Q: What does DFT-PBEsol give for Pd3Sn [Fm-3m, no. 225] (using the Ni3Sn cell parameters)?
A: The computed bandgap is 0.00 eV.

Task: estimate the revTPSS result for In2AlN2As [P3m1, no. 156].
Answer: computed bandgap 0.00 eV

Q: What does HSE12s give for In4Ga2AlAs7 [C2, no. 5]?
A: The computed bandgap is 1.03 eV.

Task: estimate the rVV10 result for C52H62Si2 [P-1, no. 2] (pressure: 1.5 GPa) (remark: doubtful: the cell isn't fully relaxed).
Answer: computed bandgap 0.52 eV

Task: estimate the hybrid DFT (HSE06) result for La3BiSe2 [P-3m1, no. 164] (pressure: 1.5 GPa).
Answer: computed bandgap 0.00 eV

Q: What does HISS+SOC give for MgTaRh2 [P4/mmm]?
A: The computed bandgap is 0.00 eV.

Q: What does hybrid DFT (HSE06) give for LaYNi4Ga2 [P-6m2, no. 187]?
A: The computed bandgap is 0.00 eV.

Task: estimate the PBEsol+DMFT result for WMoAs2Br2 [P3m1, no. 156] ((0001) in-plane biaxial strain of +1%).
Answer: computed bandgap 0.47 eV

Q: What does BLYP give for NaInAs [C2/m, no. 12]?
A: The computed bandgap is 0.00 eV.

Task: estimate the hybrid DFT (HSE06) result for AgAuGa2Te8 [P-1, no. 2].
Answer: computed bandgap 0.00 eV

Task: estimate the hybrid DFT (HSE06) result for MnRh3O8 [R-3m, no. 166].
Answer: computed bandgap 0.00 eV

Task: estimate the DFT (r2SCAN) result for V8Ir [I4/mmm, no. 139].
Answer: computed bandgap 0.00 eV

Q: What does hybrid DFT (HSE06) give for Ru2Ni4CoCu [C222, no. 21]?
A: The computed bandgap is 0.00 eV.

Task: estimate the HSEsol+SOC result for CaPt4In2Sn [R-3m] (on the lattice of CaAu4In2Sn) (remark: doubtful: it relaxed to a cell whose proportions differ from the given one's by over 8%).
Answer: computed bandgap 0.00 eV

Task: estimate the DFT (r2SCAN) result for Si3Ge5 [R3m, no. 160] ((0001) in-plane biaxial strain of -1.5%).
Answer: computed bandgap 0.50 eV

Task: estimate the hybrid DFT (HSE06) result for Fe-langasite Sr3Fe3Si2NbO14 (120° magnetic order).
Answer: computed bandgap 4.26 eV